DFT results

r²SCAN+U+rVV10 predicts that Fe7O7(OH)5 [Cm] has a ρ_calc of 4.00 g/cm3 and a decomposition energy (negative if stable) of 69 meV/atom.
classical Monte Carlo in a field (on HSE06's couplings and r²SCAN+U's moments) gives monoclinic Lu₂NiCrO₆ [#14] (couplings: orders-hse06, transition: Curie, tesla: 5) a maximum magnetic entropy change for a field change of 5 T of 0.6 J/(kg K) and a peak volumetric MCE entropy change (ΔB = 5 T) of 5 mJ/(cm³ K).